Q: What does PBE give for a monoclinic Ti3HfN4(010) slab (space group C2/m, monoclinic) (film thickness 7.7 Å)?
A: The workfunction is 3.2 eV.

Q: What does r2SCAN give for the (100) surface of D023-ZrGa3 (space group I4/mmm) (4.0 Å film)?
A: The workfunction is 3.9 eV.

Q: What does r2SCAN give for an orthorhombic IrNbSi(001) slab (space group Pnma, orthorhombic) (film thickness 10.9 Å)?
A: The workfunction is 4.3 eV.

Q: What does PBE give for the (001) surface of Cu2Ni3Sn2 (space group C2/m) (9.7 Å film)?
A: The workfunction is 4.2 eV.

When ZrN (Fm-3m) is measured, the work function is 3.9 eV.
Task: estimate the optB88-vdW result for a cubic zirconium(III) nitride(001) slab (film thickness 9.1 Å).
Answer: workfunction 2.5 eV

Q: What does PBEsol give for an orthorhombic NiCoGeSi(010) slab (space group Pmc21, orthorhombic) (film thickness 5.8 Å)?
A: The workfunction is 4.4 eV.

Q: What does PBE give for an orthorhombic MoHfP2(010) slab (space group Imm2, orthorhombic) (film thickness 5.1 Å)?
A: The workfunction is 4.3 eV.

Q: What does LDA give for a NiAs-type chromium monoantimonide(10-10) slab (film thickness 10.1 Å)?
A: The workfunction is 5.0 eV.